Computed values

At the harmonic transition-state theory on rev-vdW-DF2 level, Ta(CH3)2(NH)* → Ta(CH3)2* + NH* on the N-terminated ε-TaN(10-11) surface (remark: this method missed its lab check on barriers; the saddle has no imaginary mode on a rigid slab) shows a log10 of the forward rate constant in s⁻¹ (200 °C) of 1.9, a log10 of the forward rate constant in s⁻¹ (300 °C) of 3.8, a log10 of the forward rate constant in s⁻¹ (400 °C) of 5.1 and a log10 of the backward rate constant in s⁻¹ (300 °C, per site at unit coverages) of 8.0.